Within HISS, a vacancy of O next to a vacancy of Si in alpha-quartz SiO2 in P3221 (net spin 1 μB at charge +1 and 0 μB at charge 0) (remark: one charge is never the lowest (negative U); such values missed their lab check) is found to have an E_em for electron capture at q = +1 (vertical, if radiative) of 4.95 eV and a vertical photoionization energy for hole emission from charge state +1 of 4.03 eV. Within DFT (r2SCAN), an O atom (bonded to 2 In, 1 Ga and 1 Zn; 3.18 Å from the defect) at an O vacancy (charge 0; the missing O was bonded to 2 Ga and 1 Zn; nearest metals Zn at 1.4 Å, Ga at 1.6 Å, Ga at 2.6 Å, Ga at 3.2 Å and Zn at 3.5 Å) in melt-quenched amorphous InGaZnO4 (quench rate 3 K/ps) (remark: not checked against measurements; a learned potential made the glass; with the core hole its sign may differ) is found to have an initial-state O 1s core-level shift (CLS) from the mean O binding energy in the defect-free film of 0.31 eV and a defect-induced initial-state shift in the O 1s binding energy of the same atom of -0.17 eV.